According to r²SCAN+SOC, Al<sub>3</sub>GaN<sub>2</sub>AsP in Cm has a D(E) averaged from about 0.4 eV below to about 0.4 eV above E<sub>F</sub> of 0.129 states/eV per atom.
According to OFR2, CuSe (copper(II) selenide) in Pmmn (constrained to the CuTe lattice) has a D(E) averaged from about 0.2 eV below to about 0.2 eV above E<sub>F</sub> of 0.701 states/eV per atom.